First-principles data

According to SevenNet-0 (machine-learned potential), a neutral Mg vacancy (site 4 of 5) in Mg5ZnO6 in Cm (36-atom cell, from the pure elements) has a formation energy of 7.23 eV. At the PET-OMat-S+D3(BJ) (machine-learned potential) level, a neutral vacant Ga site (Va_Ga) (site 2 of 2) in trigonal Ga2In2Se3Te in P3m1, no. 156 (under -3% of biaxial strain in the (0001) plane (on the ordered crystal's own axes), 32-atom cell, from the pure elements) shows a formation energy of 1.88 eV. According to HSEsol, monoclinic GeSi(010) in Cm, no. 8 (4.0 Å film, hydrogen-capped) has a computed band gap of 2.77 eV. In the lab, Si0.5Ge0.5 (alloy, amorphous) shows an optical gap of 1.45 eV (film, hydrogenated a-Si,Ge:H, about 50 at.% Ge, glow discharge, Tauc plot). According to PET-OMAD-S+D3(BJ) (machine-learned potential), Be2BrCl3 in Cm has a shear modulus (Hill average) of 7.62 GPa, a Young's modulus (Hill average) of 19.04 GPa, a highest zone-centre vibration of the computed cell of 681.9 cm⁻¹, an energy of mixing from BeBr2 and BeCl2 in the Ibam structure of 1.844 meV/atom and a Poisson's ratio (Hill average) of 0.249. At the HSE06 hybrid DFT level, a (11-20) slab of MgSe2Zn (about 8 Å thick ({110} on the underlying cubic axes)) shows a computed smallest direct gap of 3.334 eV. According to DFT (PBEsol), In substituting for Cd (site 1 of 2) in MgCd2ZnO4 in P3m1 (1 in 8) has a computed gap between filled and empty levels of 0.000 eV. According to SevenNet-l3i5 (machine-learned potential), orthorhombic N2NbTa in Imm2, no. 44 has a bulk modulus of 334 GPa. According to DFT (PBEsol), a (100) slab of GaInO3 (about 13 Å thick (on the ordered crystal's own axes), with Gd for the outermost In) has a mean distance to the nearest neighbour of 1.903 Å, a height between the outermost atoms of 10.90 Å and a distance from a replaced site to the nearest atom of the rest of the film of 2.204 Å.